Calculated properties

Q: What does r2SCAN+rVV10 give for Fm-3m ScB12(110) on I-43d Th3Sb4(110)?
A: The minimum distance across the interface d_min is 2.26 Å and the interface dipole Δ is 0.12 eV.

Task: estimate the r2SCAN+rVV10 result for a film of SrMg(111) [Pm-3m] on La2O3(0001) [P-3m1].
Answer: minimum distance across the interface d_min 2.03 Å and interface dipole Δ 0.99 eV